r2SCAN+rVV10 predicts that perovskite CaTiO3 with 1 Zn for Ti and 2 Nb for Ti in 8 formula units (lowest arrangement found, stress-free, space group P1) (remark: not checked against measurements) has a mean bond length of Nb of 1.975 Å, a shortest bond of Nb of 1.922 Å, an effective coordination number of Nb of 5.9, a largest displacement of Nb from its ideal site of 0.03 Å and a largest displacement of O from its ideal site of 0.56 Å.